{"formula": "gaseous P(SH)3", "case": "name: tris(sulfanyl)phosphine", "xc": "ωB97X-D3(BJ)", "central atom–ligand distance d(P–S) [Å]": 2.110, "sulfur–phosphorus–sulfur angle [°]": 98}